{"formula": "Be2Cd5O7", "sg": "Cc, #9", "xc": "hybrid DFT (HSE06)", "calculated Eg^dir [eV]": 2.12}
{"formula": "Ba3O32P8PdV4", "sg": "P1, #1", "xc": "r2SCAN+U", "bulk modulus K [GPa]": 59}
{"formula": "Cd6ClHOS5", "sg": "P21/m, #11", "xc": "DD-RSH-CAM with spin-orbit coupling", "calculated bandgap energy [eV]": 3.04}
{"formula": "AlVZn2", "sg": "P4/mmm, #123", "xc": "revTPSS", "calculated bandgap energy [eV]": 0.00}